1. Zn9Cu2La in I41/amd, No. 141: r²SCAN plasma frequency 3.66 eV, rms Fermi velocity 5.81 ×10⁵ m/s, resistivity times mean free path 23.4 ×10⁻¹⁶ Ω m², lowest plasma frequency 3.20 eV, highest plasma frequency 3.87 eV, resistivity times mean free path along best axis 20.7 ×10⁻¹⁶ Ω m²
2. Sr3Rh2Zn4 in C2/m: r²SCAN plasma frequency 4.24 eV, rms Fermi velocity 6.03 ×10⁵ m/s, resistivity times mean free path 17.4 ×10⁻¹⁶ Ω m², lowest plasma frequency 3.11 eV, highest plasma frequency 4.74 eV, resistivity times mean free path along best axis 14.3 ×10⁻¹⁶ Ω m²
3. CrPd3Cu in C2/c: r²SCAN plasma frequency 3.07 eV, rms Fermi velocity 2.65 ×10⁵ m/s, resistivity times mean free path 16.5 ×10⁻¹⁶ Ω m², lowest plasma frequency 2.53 eV, highest plasma frequency 3.88 eV, resistivity times mean free path along best axis 11.4 ×10⁻¹⁶ Ω m²
4. CaYAg2 in P4/mmm: r²SCAN plasma frequency 5.00 eV, rms Fermi velocity 5.82 ×10⁵ m/s, resistivity times mean free path 12.4 ×10⁻¹⁶ Ω m², lowest plasma frequency 4.64 eV, highest plasma frequency 5.16 eV, resistivity times mean free path along best axis 11.9 ×10⁻¹⁶ Ω m²
5. Cr4WNb in F-43m, No. 216: r²SCAN plasma frequency 3.63 eV, rms Fermi velocity 2.42 ×10⁵ m/s, resistivity times mean free path 10.1 ×10⁻¹⁶ Ω m², spin polarisation of current -11 %
6. Pm2Pr3CeN6 in C2/m, No. 12: r²SCAN plasma frequency 2.83 eV, rms Fermi velocity 4.81 ×10⁵ m/s, resistivity times mean free path 30.1 ×10⁻¹⁶ Ω m², lowest plasma frequency 2.71 eV, highest plasma frequency 2.96 eV, resistivity times mean free path along best axis 27.4 ×10⁻¹⁶ Ω m²
7. Zn4Y3Ge4 in Immm, No. 71: r²SCAN plasma frequency 3.68 eV, rms Fermi velocity 6.28 ×10⁵ m/s, resistivity times mean free path 24.1 ×10⁻¹⁶ Ω m², lowest plasma frequency 3.35 eV, highest plasma frequency 4.00 eV, resistivity times mean free path along best axis 22.6 ×10⁻¹⁶ Ω m²
8. RhMnAs2 in Pmc21, No. 26: r²SCAN plasma frequency 2.54 eV, rms Fermi velocity 3.00 ×10⁵ m/s, resistivity times mean free path 24.9 ×10⁻¹⁶ Ω m², lowest plasma frequency 2.06 eV, highest plasma frequency 3.12 eV, resistivity times mean free path along best axis 17.5 ×10⁻¹⁶ Ω m²
9. Fe4NbHf3 in P4/mmm, No. 123: r²SCAN plasma frequency 3.29 eV, rms Fermi velocity 3.55 ×10⁵ m/s, resistivity times mean free path 17.6 ×10⁻¹⁶ Ω m², lowest plasma frequency 3.23 eV, highest plasma frequency 3.31 eV, resistivity times mean free path along best axis 17.3 ×10⁻¹⁶ Ω m²
10. YMg2Rh3 in P-3m1: r²SCAN plasma frequency 4.51 eV, rms Fermi velocity 5.18 ×10⁵ m/s, resistivity times mean free path 13.3 ×10⁻¹⁶ Ω m², lowest plasma frequency 4.42 eV, highest plasma frequency 4.56 eV, resistivity times mean free path along best axis 13.0 ×10⁻¹⁶ Ω m²
11. AlRh2Ca in P4/mmm, No. 123: r²SCAN plasma frequency 5.25 eV, rms Fermi velocity 6.74 ×10⁵ m/s, resistivity times mean free path 12.8 ×10⁻¹⁶ Ω m², lowest plasma frequency 5.07 eV, highest plasma frequency 5.59 eV, resistivity times mean free path along best axis 11.2 ×10⁻¹⁶ Ω m²
12. ZrRh2Si in Cmcm, No. 63: r²SCAN plasma frequency 3.68 eV, rms Fermi velocity 3.83 ×10⁵ m/s, resistivity times mean free path 15.5 ×10⁻¹⁶ Ω m², lowest plasma frequency 2.82 eV, highest plasma frequency 4.74 eV, resistivity times mean free path along best axis 10.1 ×10⁻¹⁶ Ω m²